DFT results

Compound, Space group, Functional, Result
Re2P, No. 62, DFT-PBE, formation energy per atom -0.30 eV per atom
sodium metaborate, No. 167, r²SCANh, theoretical direct band gap 5.81 eV